Q: What does r2SCAN give for zirconium impurity at the (10-11)[1-210] symmetric tilt boundary in hexagonal close-packed ruthenium (one solute atom per 0.66 nm²) (remark: not checked against measurements)?
A: The free surface segregation energy E_seg (bulk Ru substitutional reference, most stable site on either fracture surface, exothermic negative) is -1.59 eV.